First-principles data

| Compound | Space group | System | Method | Remark | Calculated minimum direct band gap [eV] | experimental value |
|---|---|---|---|---|---|---|
| fluorite magnesium difluoride | #225 | -2% [110] uniaxial strain | PBE0@PBE | - | 9.760 | unstrained MgF2 (P42/mnm): optical gap = 11.8 eV (single crystal, approximate one-photon absorption edge) |
| BiSbTe3 | #10 | +3% [010] uniaxial strain, lateral dimensions fixed | vdW-DF-cx | doubtful: the gap is so narrow that the bands may be crossed or inverted | 0.111 | - |